First-principles data

| Compound | Case | Functional | Remark | Lower limit of log10 of the uptake rate on Mo(110) over that on chlorinated cristobalite (400 °C) | Lower limit of log10 of the uptake rate on Mo(110) over that on chlorinated cristobalite (550 °C) | Upper limit of log10 of the uptake rate on Mo(110) over that on chlorinated cristobalite (400 °C) | Upper limit of log10 of the uptake rate on Mo(110) over that on chlorinated cristobalite (550 °C) |
|---|---|---|---|---|---|---|---|
| bare Mo(110) versus α-cristobalite SiO2(101) with 4.9 Cl per nm² | initial uptake of MoCl5 with no inhibitor, precursor pressure at the surface 10 Pa | transition-state theory on optB88-vdW//r2SCAN+rVV10 (no better than guessing on published processes) | r2SCAN+rVV10 missed its lab check on sticking probabilities; first steps on ideal surfaces, not a film's selectivity; the limits are for a further step that takes 1 s or no time; this approach missed its lab check on selectivity; uptake on Mo(110) may be too high | 12.1 | 10.8 | 13.6 | 14.0 |